Simulation summary

Crystal; Space group; Case; Method; Remark; Result
Co(0001) (clean surface); -; "surface Co atom (bonded to 9 Co, and to C of the adsorbate; level with the adsorbate-free surface's top heavy atom; one of 8 alike) beside the adsorbed product of the step AlMe* → Al* + Me* (earlier: AlMe3 monomer dissociates at its bond to Me, then the fragment gives Me to the face), adsorption density 1.19 nm⁻²"; PBEsol ΔSCF on r2SCAN+rVV10 geometries; "its lab check passed, but had no case like this; the product may have lower forms; about the mean of a spin-split line"; Co 2p3/2 binding energy shift relative to the substrate peak -0.15 eV
monoclinic InGaZnO4; P2/m, no. 10; O-site N paired with Ga-site Sn, ordered cation arrangement, at the O site with 2 Ga and 2 Zn nearest neighbours, mean distance 2.03 Å, net magnetization 1 μB in charge state +1 and 0 μB in charge state 0, metastable structure in charge state 0; HSE06 + one-dimensional multiphonon theory; "other routes probably dominate; depends on where the coupling is taken; such values missed their lab check badly, and real capture can be far faster"; "direct MPE electron capture cross section at 300 K (initial charge +1) 4e-15 cm²; direct MPE electron capture cross section at 150 K (initial charge +1) 4.4e-15 cm²; direct MPE electron capture cross section at 450 K (initial charge +1) 3.9e-15 cm²; electron capture coefficient C_n at 300 K by direct multiphonon capture, initial charge state +1 9.4e-08 cm³/s; apparent activation energy for thermally activated electron capture, from σ_n(T) near 300 K, capture at charge +1 0.00 eV"
ZB GaAs; -; Ga-site B paired with Ga on the As site, most favourable atomic arrangement for each defect charge; DD-r2SCAN; -; "relaxation volume ΔV_rel of the +1 charge state, Fermi energy at the valence band edge -10.9 Å³; defect relaxation volume in charge state +1 at E_F = E_CBM 7.4 Å³; lowest (most negative or least positive) strain derivative of the formation energy among defect orientations, (001) biaxial tension, charge state +1, Fermi level at the valence band maximum 51 meV/%; biaxial strain coefficient of the defect formation energy ((001) plane, tensile positive), highest value over all orientations, charge state +1, Fermi energy at the valence-band edge 62 meV/%; rate of change of the formation energy with uniaxial-stress tensile strain along [110], q = +1, Fermi energy at the valence band edge, lowest value over orientations -3 meV/%; upper limit over orientations of the formation energy vs. tensile strain slope, uniaxial stress along [110], charge +1, Fermi energy at the valence band edge 64 meV/%"
alpha-GaN; -; Ga-site Ca paired with Ga-site In, charge 0, spin 1/2, about C1 symmetry, nucleus: In with 4 N at 2.07 to 2.12 Å, part of the defect, 4.89 Å from the atom with the most spin; DD-PBE0 on HSE06 geometries; the isotropic part lacks core polarization; "isotropic hyperfine coupling constant a_iso for ¹¹⁵In -2.21 MHz; anisotropic ¹¹⁵In hyperfine interaction constant b (A∥ = a + 2b) 0.13 MHz"
freestanding (-111)-oriented monoclinic Hf0.5Zr0.5O2 (P21/c) thin film with a thickness of 6 cation layers; -; layer-ordered Hf/Zr, no adsorbates, 1 Zn on Hf sites with 1 O vacancy per 44 Å² cell, dopants in the middle layers; r2SCAN on r2SCAN+rVV10 geometries; not checked against measurements; "solution energy for uptake of wurtzite ZnO and release of monoclinic HfO2 2.143 eV per Zn; abs. change in face-to-face E_vac offset (doped vs. undoped) 0.50 eV"
amorphous Sc2O3; -; one N2 molecule, at one cell's lowest site, centred 2.39 Å from the nearest atom of the undisturbed glass, closest contact N to Sc 2.44 Å, at rest; r2SCAN+rVV10; "a learned potential made the glass; for the intact gas, which may also react with the glass"; "ω_harm of the guest (highest mode, fixed host) 2370 cm-1; guest harm. vib. freq. (2nd highest, glass fixed) 330 cm-1; 3rd highest harmonic frequency of the guest (host atoms fixed) 320 cm-1; 4th highest harmonic frequency from the guest-only partial Hessian 260 cm-1; 5th highest harmonic frequency from the guest-only partial Hessian 250 cm-1; 6th highest harmonic frequency from the guest-only partial Hessian 140 cm-1"
amorphous oxide of In and Ga in the atomic ratio 1:5; -; "O atom (bonded to 1 In and 2 Ga; 2.95 Å from the defect) at an O vacancy holding one H (charge -1; as H on metal; the missing O was bonded to 3 Ga; nearest metals Ga at 1.8 Å, Ga at 1.8 Å, Ga at 2.0 Å, Ga at 3.3 Å and Ga at 3.6 Å)"; r²SCAN; "not checked against measurements; a learned potential made the glass; metals trap two of the electrons, and in HSE06 such forms are almost never as stable as charge +1; without the cell's charged background, about 0.2 eV higher per unit of positive charge; with the core hole its sign may differ"; "O 1s BE shift (initial state only) vs. mean O BE of the defect-free film -0.18 eV; O 1s binding energy shift in the initial-state approximation, relative to the same atom without the defect -0.10 eV"
cyclo-CCCH2CH2CCHCH2CH2 adsorption structure on Ir(100); -; -; rev-vdW-DF2; this method missed its lab check; energy of formation from CH4(g) and H2(g) 5.79 eV
RhSi; Pnma; dissolved Os, rich limits set by the pure elements or spontaneous vacancies, ignoring other compounds; optB86b-vdW on r2SCAN geometries; the same calculation in r2SCAN missed its lab check; "equilibrium activation energy for diffusion by the Rh vacancy mechanism, relative to its most stable site (Rh-rich limit) 5.67 eV; equilibrium activation energy for diffusion by the Rh vacancy mechanism, relative to its most stable site (Si-rich limit) 4.10 eV"
monoclinic HfO2; P21/c; Ta on Hf's site next to interstitial N, charge -3, spin 1/2, about C1 symmetry, nucleus: Ta with 6 O at 1.98 to 2.33 Å and 1 N at 2.10 Å, part of the defect and with the most spin; HSE06; "transition-metal guests' couplings missed their lab check; much of the isotropic part may be the PAW potential's error; the PAW potential made test molecules' isotropic parts too large; the orbital term is left out, and may be large; the isotropic part lacks core polarization; in a test radical the isotropic part was over 25% off the all-electron value"; A_iso(¹⁸¹Ta) -330 MHz
quartz (SiO2); P3_221, no. 154; interstitial K atom, charge 0, spin 1/2, about C1 symmetry, nucleus: O with 2 Si at 1.60 to 1.61 Å, 3.59 Å from the atom with the most spin, mean of 2 alike; DD-PBE0 on HSE06 geometries; this charge is never the stable one; "isotropic ¹⁷O HFCC -13.4 MHz; anisotropic part b of the ¹⁷O hyperfine interaction (A∥ = a_iso + 2b) -1.26 MHz; oxygen-17 quadrupole coupling constant (QCC) -5.62 MHz; Voronoi atomic spin population ρ 0.031 electrons"
4H-SiC; -; Si-site Ga paired with a Si vacancy defect, hh configuration (hexagonal Si site + hexagonal Si site), total magnetic moment 2 μB for q = -1 and 3 μB for q = -2; HSE06 + one-dimensional multiphonon theory; "the same atoms are lower as another defect; the spin is unsure; may be a broken-symmetry spin state; the pair isn't bound at some charges; other routes probably dominate; such values missed their lab check badly, and real capture can be far faster"; "direct NMP hole capture cross section, 300 K, charge state -2 3.4e-23 cm²; direct NMP hole capture cross section, 150 K, charge state -2 3.3e-23 cm²; direct NMP hole capture cross section, 450 K, charge state -2 7.1e-23 cm²; direct multiphonon hole capture coefficient at 300 K for the defect in charge state -2 3.1e-16 cm³/s; E_a of the hole-capture cross-section σ_p(T) around 300 K (initial charge state q = -2) 0.03 eV"
SiH2I2* → SiHI2* + H* on Ni/Si-terminated NiSi(111) with 8.6 preadsorbed CO per nm²; -; supercell area of 1.16 nm²; r2SCAN+rVV10//rev-vdW-DF2; "not checked against measurements; the surface itself rearranges; it may split as it lands; the layer rearranges into a higher form than its reference, and a lower one may exist"; ΔE_r (each adsorbed species calculated separately) 0.56 eV
Lu + Ta system (two neutral atoms in free space); -; for the lowest state found, signed by the polarity of the tantalum end; scalar-relativistic r2SCAN; -; "dipole moment with the atoms 0.9 Å apart -0.01 D; dipole moment with the atoms 1 Å apart 0.05 D; dipole moment with the atoms 1.1 Å apart 0.06 D; dipole moment with the atoms 1.2 Å apart -0.02 D; dipole moment with the atoms 1.3 Å apart -0.17 D; dipole moment with the atoms 1.4 Å apart -0.32 D"
diffusive transport of tantalum along the Σ5[001](310) symmetric tilt GB in molybdenum (bcc); -; -; PBEsol; the same calculation in r2SCAN missed its lab check; activation energy Q for diffusion parallel to [1-30], incl. any defect formation 3.54 eV
hydroxylated α-Al2O3(0001), with 5.1 terminal OH and 5.1 bridging OH per nm²; -; "O atom (bonded to H and C, and to Al of the surface; donating an H bond to O) of intact adsorbed EtOH, coverage 0.73 per nm²"; HSE06 ΔSCF on r2SCAN+rVV10 geometries; "not checked against measurements; a bond of the surface opens"; ΔE_B(O 1s) relative to O bonded to H and C in gas-phase EtOH 1.22 eV